Simulation summary

Calculations on the reaction Zn* + PMe3(g) → Zn(PMe3)* at a top Zn atom (originally bonded to 4 F and 1 O) on fluorine-passivated wurtzite ZnO(10-10) with 11.9 fluorine atoms per nm² (1.34 nm² cell) with ωB97M-V//r2SCAN+rVV10 (remark: not checked against measurements; a state may be metastable; the surface is metastable, as it has a lower form) yield a reaction energy of the ligand's uptake of -1.29 eV.
Calculations on the reaction AlI2* + F* + HI(g) → AlI3* + HF(g) at the added Al atom (originally bonded to 5 F) on α-AlF<sub>3</sub>(01-12) with a single AlF<sub>3</sub> ad-unit (1.92 nm² cell) with r2SCAN+rVV10 (remark: not checked against measurements; a state may be metastable) yield a reaction energy of the ligand's uptake of 0.61 eV.
With r2SCAN+rVV10, we obtain for the reaction Al* + TMEDA(g) → Al(TMEDA)* (TMEDA = tetramethylethylenediamine) at a top Al atom (originally bonded to 3 F and 3 O) on fluorinated α-Al<sub>2</sub>O<sub>3</sub>(0001), θ(F) = 10.2 nm⁻² (in a rebuilt form of the surface, 1.37 nm² cell) (remark: not checked against measurements; the starting site has a lower form; the surface has many rebuilt forms, and lower ones may exist) a reaction energy of the ligand's uptake of -2.56 eV.
Calculations on the reaction Hf(HCOO)* + Cl* + HCOOH(g) → Hf(HCOO)2* + HCl(g) at a top Hf atom (originally bonded to 4 O and 3 Cl) on chlorinated monoclinic HfO2(-111), with 9.2 Cl per nm² (1.31 nm² cell) with r2SCAN+rVV10 (remark: not checked against measurements; a state may be metastable; includes the strain of a crowded layer; may include a rearrangement of the surface) yield a reaction energy of the ligand's uptake of -0.94 eV.
With RPBE//r2SCAN+rVV10, we obtain for the reaction HfCl2* + F* + HCl(g) → HfCl3* + HF(g) at a top Hf atom (originally bonded to 6 F) on HfF<sub>4</sub> (100) (1.52 nm² cell) (remark: not checked against measurements; a state may be metastable) a reaction energy of the ligand's uptake of 0.80 eV.
Calculations on the reaction In* + F* + Zn(C2H5)2(g) → In(C2H5)* + ZnF(C2H5)(g) at a top In atom (originally bonded to 6 F) on InF<sub>3</sub> (01-12) (1.17 nm² cell) with ωB97M-V//r2SCAN+rVV10 (remark: not checked against measurements; a state may be metastable) yield a reaction energy of the ligand's uptake of 0.23 eV.
Calculations on the reaction Hf* + PMe3(g) → Hf(PMe3)* at a top Hf atom (originally bonded to 6 F) on HfF<sub>4</sub> (100) (1.52 nm² cell) with RPBE//r2SCAN+rVV10 (remark: not checked against measurements) yield a reaction energy of the ligand's uptake of -0.67 eV.
Calculations on the reaction Sn* + F* + Al(CH3)3(g) → Sn(CH3)* + AlF(CH3)2(g) at a top Sn atom (originally bonded to 6 F) on SnF<sub>4</sub> (001) (1.65 nm² cell) with RPBE//r2SCAN+rVV10 (remark: not checked against measurements) yield a reaction energy of the ligand's uptake of -1.84 eV.